DFT results

crystal; case; functional; remark; result
supported Mn_4 cluster on a single layer of MoTe2; most stable configuration found, no reaction with the surface; HSE06+D3(BJ)//r2SCAN+rVV10; "the same calculation in r2SCAN+rVV10 missed its lab check; an atom lies within the surface; includes the cost of raising sunken adatoms to the surface; rests on an intact structure that is metastable against reacting with the surface"; binding energy per atom against isolated adatoms (positive if bound) -0.32 eV
reactant complex of the gas-phase protolysis ScCp2Cl + N2H4 → Sc(NH2NH)CpCl + CpH; singlet spin state; PBE0-D3(BJ)//ωB97X-D3(BJ); not checked against measurements; enthalpy at 298 K relative to the separated reactants -102.2 kJ/mol